Calculated properties

Within DFT-r2SCAN, an O atom (bonded to 1 In, 1 Ga and 2 Zn; 3.94 Å from the defect) at interstitial H (charge -1; as H on metal; nearest metals In at 1.8 Å, In at 2.0 Å, Ga at 2.7 Å, Zn at 2.7 Å and Zn at 3.0 Å) in a-InGaZnO$_{4}$ (remark: such values missed their lab check; a learned potential made the glass; usually not the lowest form at this charge; includes a lasting rearrangement of the glass; the sign means little, as η is near 1) is found to have a C_Q(¹⁷O) of -1.38 MHz and a η (EFG) of 0.90.